1. Mo2SeS3 (P3m1), -0.8% biaxial strain in the (0001) plane: rev-vdW-DF2 conduction-band effective mass 0.57 m0